First-principles data

A self-supporting film (orientation (001), thickness 1.11 nm) of nickel monosilicide (NiSi) (space group Pnma) (16 atomic layers, both faces Si-terminated and cut 0.59 Å above the next Ni layer, with 5.9 N atoms/nm² adsorbed in an ordered layer on the top face, 300 K, current along [100]) was studied in DFT-r2SCAN (remark: not checked against measurements), where its ballistic conductance per unit width equals 6.48 G₀/nm, its specific ballistic conductance Gb/A equals 0.451 ×10¹⁵ S/m², its ballistic conductance per area normalized to the bulk value equals 0.696, its (σ/τ)/(σ/τ)_bulk at equal constant τ equals 0.393 and its ballistic conductance ratio G/G_clean (same crystallographic direction) equals 0.994.